First-principles data

monoclinic HfO2 (space group P21/c), N on O's site next to Y on Hf's site, charge -1, spin 1/2, on the O site with 4 Hf at a mean 2.20 Å, about C1 symmetry, nucleus: N with 3 Hf at 2.15 to 2.22 Å and 1 Y at 2.45 Å, part of the defect and with the most spin by r2SCAN on HSE06 geometries (remark: this charge is never the stable one; in a test radical the isotropic part was over 25% off the all-electron value) → isotropic part of the nitrogen-14 hyperfine tensor 40.7 MHz, ¹⁴N dipolar HFCC A_dip (A∥ = A_iso + 2A_dip) 36.1 MHz
wurtzite GaN (space group P63mc), W on Ga's site, charge +1, spin 1, about C3v symmetry, nucleus: N with 4 Ga at 1.94 to 1.95 Å, 4.99 Å from the atom with the most spin, mean of 3 alike by PBEsol on HSE06 geometries → isotropic part of the nitrogen-14 hyperfine tensor 1.54 MHz, ¹⁴N dipolar HFCC A_dip (A∥ = A_iso + 2A_dip) 0.15 MHz, CQ(¹⁴N) 0.14 MHz, atomic spin population (Voronoi partitioning) 0.006 electrons